Simulation summary

Rb2Cd2SSe2 (C2/m, monoclinic); GGA-PBEsol; computed largest energy gap near the Fermi level: 1.249 eV; computed gap between the highest occupied and lowest unoccupied levels: 1.249 eV
HfTe5, neutral Te vacancy (site 2 of 5) in a sheet, 30-atom cell; HSE (remark: doubtful); computed largest energy gap near the Fermi level: 0.616 eV; computed gap between the highest occupied and lowest unoccupied levels: 0.616 eV
MgMn2Cl6 (C2/m, monoclinic); HSE (remark: not the ground state); computed largest energy gap near the Fermi level: 4.656 eV; computed gap between the highest occupied and lowest unoccupied levels: 4.656 eV; maximum local spin moment: 4.612 μB
ordered Ge4RuAs0.5P3.5 (P1, triclinic), dopants on mutually distant sites; HISS; computed largest energy gap near the Fermi level: 2.338 eV; computed gap between the highest occupied and lowest unoccupied levels: 2.338 eV
SrBi2O6 (P-31m), Nb substituting for Bi, 25% Nb; TASK; computed largest energy gap near the Fermi level: 2.267 eV; computed gap between the highest occupied and lowest unoccupied levels: 2.267 eV; vs measured: undoped SrBi2O6 (P-31m): optical gap = 2.0 eV (diffuse reflectance)
scheelite-type SrMoO4 (I4_1/a, tetragonal); HSE12; computed largest energy gap near the Fermi level: 5.676 eV; computed gap between the highest occupied and lowest unoccupied levels: 5.676 eV
ordered In0.4Ga0.4Al0.2Sb (I-4m2, tetragonal), Zn_Ga center, 1 out of 6; HSE; computed largest energy gap near the Fermi level: 0.689 eV; computed gap between the highest occupied and lowest unoccupied levels: 0.000 eV
SrCuBiS3 (Cmcm, orthorhombic); DD-r²SCANH; computed largest energy gap near the Fermi level: 2.634 eV; computed gap between the highest occupied and lowest unoccupied levels: 2.634 eV
PtTeCl2, neutral V_Te center in a sheet, 32-atom supercell; HISS; computed largest energy gap near the Fermi level: 2.748 eV; computed gap between the highest occupied and lowest unoccupied levels: 2.748 eV
SnGe2Te3 (P3m1, trigonal), neutral V_Ge center (site 2 of 2), 24-atom supercell; rVV10; computed largest energy gap near the Fermi level: 0.634 eV; computed gap between the highest occupied and lowest unoccupied levels: 0.000 eV
ordered Cs0.5Rb0.5TlI2 (P2/m, monoclinic); HSE; computed largest energy gap near the Fermi level: 3.755 eV; computed gap between the highest occupied and lowest unoccupied levels: 3.755 eV
SrGeSe3 (C2/m), neutral Sr vacancy, 30-atom cell; HSE (remark: doubtful: a hybrid seldom loses a moment, so this one has probably kept a false state from its start); computed largest energy gap near the Fermi level: 1.584 eV; computed gap between the highest occupied and lowest unoccupied levels: 0.342 eV; net spin magnetic moment per cell: 0.000 μB; maximum local spin moment: 0.223 μB